Simulation summary

When polar orthorhombic (Pca21) HfO2 with Ca on 3.12% of the cation sites and compensating vacancies on 1.56% of the O sites (clamped to the polar phase's (001) plane at +2% biaxial strain, in its own lowest orientation, one quasi-random Hf31CaO63 cell) is calculated with HSE06 on r2SCAN+rVV10 geometries (remark: not checked against measurements), the highest filled level relative to the polar Pca21 film's (aligned at the anions) is -0.04 eV and the lowest empty level relative to the polar Pca21 film's (aligned at the anions) is 0.05 eV.
We ran HSE06 on r2SCAN+rVV10 geometries on the monoclinic polymorph of HfO2 (space group P21/c) (film constrained in plane to the (001) net of the polar phase, biaxially strained by -1%, in its own energetically favored orientation) (remark: not checked against measurements) and found that its highest filled level relative to the polar Pca21 film's (aligned at the anions) is -0.05 eV and its lowest empty level relative to the polar Pca21 film's (aligned at the anions) is -0.41 eV.